Computed values

Crystal; Space group; System; Functional; Remark; me* [m_0]; observed
lithium cyanamide; I4/mmm; -; PBE; -; 0.92; -
zinc-blende ZnS; F-43m; +0.8% biaxial strain in the (001) plane; r2SCAN+D3(BJ); -; 0.20; unstrained ZnS (cubic, F-43m): electron mass = 0.34 m_e
zinc-blende aluminum phosphide; F-43m; under an applied pressure of 4 GPa; rSCAN; -; 0.31; -
B1 magnesium sulfide; -; biaxial ε∥ = -1%, (001) plane; PBEsol; -; 0.34; -
rock-salt BaS; Fm-3m; -; PBEsol; -; 0.42; -
zinc-blende InP; F-43m; -; mBJ; -; 0.12; electron mass = 0.077 m_e (conductivity)
GeSiC2; P-4m2; -; PBEsol; -; 0.30; -
wurtzite CdSe; P63mc; -; r2SCAN; -; 0.10; electron mass = 0.13 m_e (wurtzite, 300 K)
ScYGaN3; P3m1; -; SCAN; -; 0.38; -
iron diphosphide; Pnnm; same cell size and shape as RuP₂; PBE; doubtful: the gap is so narrow that the bands may be inverted; 1.82; -
cubic boron phosphide; -; sheared by +1.12% between the [110] and [001] axes; GFN1-xTB (tight binding); doubtful; 0.52; unstrained BP (zincblende, F-43m): electron mass = 0.67 m_e (300 K)
gallium antimonide; -; -; MS2; -; 0.03; electron mass = 0.044 m_e (zincblende, 300 K)
Zn2HgSSe2; I-4m2; -; r2SCAN; -; 0.09; -
tetragonal rutile tin dioxide; -; under an applied pressure of 1.5 GPa; PBEsol; -; 0.18; SnO2 (P42/mnm) at ambient pressure: electron mass = 0.3 m_e (density-of-states)
anatase titanium dioxide; I4₁/amd; under an applied pressure of 2.5 GPa; LDA; -; 0.50; TiO2 (anatase, I41/amd) at ambient pressure: electron mass = 1 m_e (single crystal)
AgGaTe2; I-42d; -; GLLB-SC; -; 0.06; -
AlB₂N₂P; I-4m2; biaxial ε∥ = -1.2%, (001) plane; LDA; -; 0.32; -
cadmium sulfide; P6₃mc; -; BLYP; -; 0.12; CdS (phase not stated): electron mass = 0.2 m_e (isotropic)
chalcopyrite-type LiPN₂; -; +2% [100] uniaxial strain; PBEsol; -; 0.46; -
vacancy-ordered double perovskite cesium hexachlorostannate; -; biaxial ε∥ = +0.5%, (001) plane; r2SCAN; -; 0.61; -
ordered LiI₀.₂₅Br₀.₇₅; Pm-3m; -; r2SCAN; -; 0.36; -
AlBN2; P3m1; -1.5% uniaxial strain along [1-100]; PBE+D4; doubtful; 0.50; -
lithium fluoride; -; under an applied pressure of 12 GPa; PBEsol; doubtful; 1.00; -
β-cristobalite silica; I-42d; -; GLLB-SC; -; 0.59; SiO2 (amorphous): electron mass = 0.5 m_e (film, tunnelling effective mass, thermally grown thin oxide, Fowler-Nordheim tunnelling)
alpha-lithium oxide; -; under an applied pressure of 2.5 GPa; LDA; -; 0.50; -
GaAl₂N₃; I4/mmm; -; PBE; -; 0.45; -
strontium fluoride; Fm-3m; same cell size and shape as HgF₂; r2SCAN; -; 0.53; -
rock-salt strontium oxide; Fm-3m; biaxial ε∥ = +0.75%, (001) plane; LDA; doubtful; 0.49; unstrained SrO (Fm-3m): electron mass = 0.77 m_e (polaron, Hall mobility)
BeZnS₂; P-4m2; -2.4% [100] uniaxial strain; r2SCAN; -; 0.40; -
GaBPSb; P3m1; -; PBEsol; -; 0.37; -
copper aluminum ditelluride; I-42d; -; PBEsol; -; 0.10; -
BN; F-43m; -; RPBE; -; 0.39; -